Within r²SCAN-D4//ωB97X-D3(BJ), gaseous MoO(acac) (name: (acetylacetonato)oxomolybdenum) (remark: a ground state's spin is unsure) is found to have a ΔE_elec (quartet − doublet) of 0.08 eV.
gaseous W(PF3)2⁻ (doublet, anion of: bis(trifluorophosphine)tungsten) was studied in PBE0-D3(BJ)//ωB97X-D3(BJ), where its ΔE_elec (quartet − doublet) equals 0.21 eV.
Within ωB97M-V//ωB97X-D3(BJ), gaseous OsOCl (name: chlorooxoosmium) is found to have a ΔE_elec (quartet − doublet) of 0.37 eV.
Within B2GP-PLYP-D3(BJ)//ωB97X-D3(BJ), gaseous NiCl2(py)⁺ (doublet, cation of: dichloro(pyridine)nickel) (remark: a ground state's spin is unsure) is found to have a ΔE_elec (quartet − doublet) of 0.11 eV.
gaseous IrCl3(NH2) (name: amidotrichloroiridium) was studied in B2GP-PLYP-D3(BJ)//ωB97X-D3(BJ) (remark: spin-contaminated), where its ΔE_elec (quartet − doublet) equals 0.08 eV.
Within ωB97M-V//ωB97X-D3(BJ), gaseous RhF2(OH)⁺ (doublet, cation of: difluoro(hydroxo)rhodium) (remark: a ground state's spin is unsure) is found to have a ΔE_elec (quartet − doublet) of 0.12 eV.
Within ωB97M-V//ωB97X-D3(BJ), gaseous W(CO)3(N2)⁺ (doublet, cation of: tricarbonyl(dinitrogen)tungsten) is found to have a ΔE_elec (quartet − doublet) of 0.24 eV.
gaseous TiFCl⁻ (doublet, anion of: chlorofluorotitanium) was studied in r²SCAN-D4//ωB97X-D3(BJ) (remark: a ground state's spin is unsure), where its ΔE_elec (quartet − doublet) equals -0.02 eV.
gaseous Ru(PH3)⁻ (doublet, anion of: (phosphine)ruthenium) was studied in r²SCAN-D4//ωB97X-D3(BJ) (remark: a ground state's spin is unsure), where its ΔE_elec (quartet − doublet) equals 0.34 eV.
Within ωB97M-V//ωB97X-D3(BJ), gaseous OsS2⁺ (doublet, cation of: osmium disulfide) is found to have a ΔE_elec (quartet − doublet) of 0.22 eV.
Within B2GP-PLYP-D3(BJ)//ωB97X-D3(BJ), gaseous RuCpEt⁻ (doublet, anion of: (cyclopentadienyl)(ethyl)ruthenium) is found to have a ΔE_elec (quartet − doublet) of 0.81 eV.
gaseous IrOI⁻ (doublet, anion of: iodooxoiridium) was studied in B2GP-PLYP-D3(BJ)//ωB97X-D3(BJ) (remark: a ground state's spin is unsure; spin-contaminated), where its ΔE_elec (quartet − doublet) equals 0.06 eV.
Within B2GP-PLYP-D3(BJ)//ωB97X-D3(BJ), gaseous MoOCl(OEt)⁻ (doublet, anion of: chloro(ethoxo)oxomolybdenum) is found to have a ΔE_elec (quartet − doublet) of 0.37 eV.
Within PBE0-D3(BJ)//ωB97X-D3(BJ), gaseous RuOF (name: fluorooxoruthenium) (remark: a ground state's spin is unsure) is found to have a ΔE_elec (quartet − doublet) of 0.09 eV.
Within r²SCAN-D4//ωB97X-D3(BJ), gaseous TiF(NMe2)⁻ (doublet, anion of: (dimethylamido)fluorotitanium) is found to have a ΔE_elec (quartet − doublet) of 0.17 eV.
Within PBE0-D3(BJ)//ωB97X-D3(BJ), gaseous BiI⁻ (doublet, anion of: bismuth monoiodide) (remark: a ground state's spin is unsure) is found to have a ΔE_elec (quartet − doublet) of 0.08 eV.
Within PBE0-D3(BJ)//ωB97X-D3(BJ), gaseous Ru(iPrCp) (name: (isopropylcyclopentadienyl)ruthenium) is found to have a ΔE_elec (quartet − doublet) of 0.31 eV.
gaseous Mo(C2H4)(CO)2⁺ (doublet, cation of: dicarbonyl(ethylene)molybdenum) was studied in B2GP-PLYP-D3(BJ)//ωB97X-D3(BJ) (remark: a ground state's spin is unsure), where its ΔE_elec (quartet − doublet) equals 0.20 eV.
gaseous WF3(NH2)⁻ (doublet, anion of: amidotrifluorotungsten) was studied in r²SCAN-D4//ωB97X-D3(BJ), where its ΔE_elec (quartet − doublet) equals 0.15 eV.
Within B2GP-PLYP-D3(BJ)//ωB97X-D3(BJ), gaseous RuFCl3⁺ (doublet, cation of: trichlorofluororuthenium) is found to have a ΔE_elec (quartet − doublet) of 0.29 eV.
gaseous Ru(EtCp)Et⁻ (doublet, anion of: ethyl(ethylcyclopentadienyl)ruthenium) was studied in r²SCAN-D4//ωB97X-D3(BJ), where its ΔE_elec (quartet − doublet) equals 0.66 eV.
Within r²SCAN-D4//ωB97X-D3(BJ), gaseous TaS (name: tantalum monosulfide) (remark: a ground state's spin is unsure) is found to have a ΔE_elec (quartet − doublet) of -0.15 eV.
Within r²SCAN-D4//ωB97X-D3(BJ), gaseous IrF2Cl⁻ (doublet, anion of: chlorodifluoroiridium) (remark: a ground state's spin is unsure) is found to have a ΔE_elec (quartet − doublet) of -0.10 eV.
Within ωB97M-V//ωB97X-D3(BJ), gaseous RuOBr2⁻ (doublet, anion of: dibromooxoruthenium) is found to have a ΔE_elec (quartet − doublet) of 0.29 eV.